Computed values

## the aqueous cleavage of the Si-N bond of Si(NH2)3-N(SiH3)2 (a cluster model of silicon nitride) by HF with acetic acid, 3 further explicit waters, etchant at 1 mol/L, its parts already together, associative path
PBE0-D3(BJ)/SMD//B3LYP-D4 results
remark: this method missed its lab check
G_rel of the 4th intermediate (adduct, 25 °C, separated reactants as reference): -57.9 kJ/mol
ΔG (separated reactants → TS5, H transfer, T = 25 °C): -41.6 kJ/mol
ΔG of the fifth intermediate (adduct) vs. separated reactants at 25 °C: -50.4 kJ/mol
relative free energy of TS6 (Si-N scission, 25 °C, isolated reactants = 0): -30.3 kJ/mol
G(product complex) − G(separated reactants) at 25 °C: -109.2 kJ/mol

## [Fe(C₂O₄)₃]³⁻(aq), distorted octahedral, sextet, ligand bound by 6 carboxyl O; ligand, in any protonation state: oxalate
ωB97M-V/SMD//B3LYP-D4 with no outer waters results
E(HOMO): -9.751 eV
E_LUMO (possibly a diffuse state): -0.713 eV
continuum solvation energy: -1386.3 kJ/mol
dipole moment (origin at the center of mass): 0.03 D

## aqueous [TaBr(OH)4(H2O)], distorted octahedral, singlet
ωB97M-V/SMD//B3LYP-D4 with no outer waters results
Wiberg index W_Ta–Br: 0.52
lowest Ta–hydroxide bond order (Wiberg): 0.91
greatest Wiberg bond index from Ta to a hydroxido ligand: 0.96
Wiberg bond index (WBI) of the Ta–water bond: 0.27

## coherent rutile TiO₂/GeO₂ multilayer with periodic (100) stacking, alternating 3 and 1 cation planes, zero stress
DFT (LDA) results
remark: not checked against measurements
energy above the phase-separated mixture of 0.75 rutile TiO₂ and 0.25 rutile GeO₂: 4.1 meV per formula unit

## p(2×2)-O/Ir(111) (0.25 ML, fcc hollow), Ta atom (in C10H28N5Ta; bonded to 5 N, and to O of the surface) of reacted Ta(NMe2)5 (split into C10H28N5Ta (on Ir and O) and 2 × H (on Ir)), adsorbate coverage of 0.98 per nm²
PBEsol ΔSCF on r2SCAN+rVV10 geometries results
remark: not checked against measurements; other products may be lower; less sure for a transition metal in a compound
core-level Ta 4f7/2 binding-energy shift (relative to Ta bonded to 5 N in gaseous Ta(NMe2)5, after adding the adsorbate-free surface's work function): 0.73 eV

## an isolated pair of neutral O and Kr atoms, lowest electronic state found, relative to the separate atoms
scalar-relativistic MP2 results
remark: not checked against measurements
interaction energy ΔE_int at 1.6 Å: 1.729 eV
interaction energy ΔE_int at 1.8 Å: 1.327 eV
interaction energy ΔE_int at 2 Å: 1.419 eV
interaction energy ΔE_int at 2.2 Å: 0.711 eV
interaction energy ΔE_int at 2.4 Å: 0.332 eV
interaction energy ΔE_int at 2.6 Å: 0.141 eV

## InGaZnO₄ in a low-density amorphous state at 4.75 g/cm³, O atom (bonded to 1 Ga and 2 Zn; 3.80 Å from the defect) at interstitial H (charge +1; as a hydroxyl; nearest metals In at 2.5 Å, In at 2.5 Å, Zn at 2.6 Å, In at 2.7 Å and In at 2.7 Å)
LAK on r2SCAN geometries results
remark: such values missed their lab check; a learned potential made the glass
¹⁷O quadrupolar coupling constant C_Q: 4.02 MHz

## cubic diamond (carbon), substitutional vanadium atom, charge state +1, V relaxed off-center
DFT-r2SCAN results
vanadium–carbon separation (3 closest C atoms neighbouring V or its initial position): 1.76 Å
spring constant for stretching between vanadium and each of the 3 closest carbon atoms adjacent to it or to its initial position: 32.4 eV/Å²
vanadium–carbon separation for the 4th closest C in the combined coordination environment of V and its unrelaxed site: 2.07 Å
V–C stretching force constant for the 4th nearest C among the neighbors of V and of its initial site: 8.9 eV/Å²